Computed values

The etch step (*O)2Si(CH3)2 + HF(g) + HF(g) → (*O)SiF(CH3)2 + *OH + HF(g) (HF breaking the Si-O back bond, with a second HF as the proton's relay) on amorphous SiO₂ functionalized with Si-CH₃ at 4.1 groups per nm² (attack on the 1.65 Å bond of the Si with pre-reaction bonds to O (1.64, 1.65 Å) and C (1.84, 1.85 Å), in a cell of 1.45 nm²) was studied in HSE06-D3(BJ)//r2SCAN+rVV10 with a CCSD(T) cluster correction (remark: not checked against measurements; a better way to the gas may need less; may include the release of crowding strain; one patch of a glass that a learned potential made; one site of one small amorphous model), where its desorption energy of the gaseous product equals 0.14 eV.
Within r²SCAN, a Ga atom (bonded to 4 O at 1.80 to 1.89 Å) in melt-quenched amorphous InGaZnO₄ (quench rate 270 K/ps) (quenched structure 4, no defects) (remark: such values missed their lab check; a learned potential made the glass; the sign means little, as η is near 1) is found to have a quadrupole coupling C_Q of ⁷¹Ga of 12.3 MHz and a field-gradient asymmetry η of 0.98.
The band of the symmetric C-H stretch of CH3 bonded to C (4 modes per cell) at the reacting site after the step Hf(NEtMe)4 → Hf(NEtMe)3* + NEtMe* on clean silicon (100) surface with p(2×2) dimer buckling (slab model with a cell area of 1.2 nm²) was studied in GGA-PBEsol (remark: the product may have lower forms), where its mean length of the stretching bonds equals 1.105 Å.
Within optB88-vdW//r2SCAN+rVV10, the reaction CoCp(CO)2 → C7H4CoO2* + H* (by C-H scission; CoCp(CO)2 = dicarbonyl(cyclopentadienyl)cobalt) at a full inhibitor layer of bis(dimethylamino)dimethylsilane (bound by SiMe2(NMe2)2 → SiC6H17N2* + ½ H2; 1.9 per nm²) on clean Ru(0001) (1.57 nm² periodic slab model) (remark: not checked against measurements; no path to this product was searched; the inhibitors move aside, over an unknown barrier) is found to have a reaction energy (from the separated reactants to the adsorbed products) of -2.07 eV.
bulk cubic P-43m HfO2 was studied in r2SCAN+rVV10 (remark: not checked against measurements), where its volume per cation equals 32.45 Å³ and its energy relative to the bulk monoclinic (P21/c) phase equals 152.1 meV per cation.
Within r2SCAN-D4//ωB97X-D3(BJ), the gas-phase dissociation CF3CF2CH3 → CH3CF2 + CF3 (parent molecule: 1,1,1,2,2-pentafluoropropane) (remark: not checked against measurements) is found to have a bond dissociation energy at 0 K of 3.72 eV.
Within CCSD(T)//ωB97X-D3(BJ), the reaction CdI₂(g) + e⁻ → CdI⁻(g) + I(g) (remark: not checked against measurements) is found to have a thermochemical threshold energy at 0 K of 0.35 eV.
The Oᵢ defect in β-silicon nitride (space group P6₃/m) was studied in r2SCAN with HSE06 band edges (remark: a lower state may be missing), where its lowest stable charge equals -2 e.